DFT results

KNiMnSbO6 (space group P6_322) was studied in r2SCAN+U, where its weighted surface energy of the Wulff shape equals 0.66 J/m², its percentage area of the main crystallographic form in the equilibrium habit equals 51 %, its flatness of the equilibrium crystal shape equals 2.48, its elongation of the Wulff shape equals 1, its equilibrium morphology sphericity equals 0.80 and its E_f of a 5 nm nanoparticle equals -1.655 eV atom⁻¹.

Within r2SCAN+rVV10, Sc5N7 (space group P4/mmm) is found to have a total magnetic moment per atom of 0.00 μB per atom.